DFT results

| formula | case | method | transition-state C–H bond length for the bond being broken [Å] | absolute value of the transition-state imaginary frequency, frozen slab [cm-1] | Q_ads^TS (Bader, net) [e] | ZPE difference between transition state and initial state [eV] |
|---|---|---|---|---|---|---|
| reaction Rh(acac)(cod)* → Rh(cyclo[CCH2CH2CHCHCH2CH2CH])(acac)* + H* on Rh(211) precovered with 7.3 CO per nm² | 1.78 nm² cell, acac: acetylacetonate, cod: 1,5-cyclooctadiene | rev-vdW-DF2 | 1.53 | 742 | 0.23 | -0.17 |